Calculated properties

an isolated pair of neutral Zn and Ta atoms, lowest electronic state found, positive if the Ta end is positive; scalar-relativistic r²SCAN; dipole moment (1.4 Å apart): 2.32 D; dipole moment (1.5 Å apart): 2.14 D; dipole moment (1.6 Å apart): 1.88 D; dipole moment (1.8 Å apart): 1.26 D; dipole moment (2 Å apart): 0.73 D; dipole moment (2.2 Å apart): 1.34 D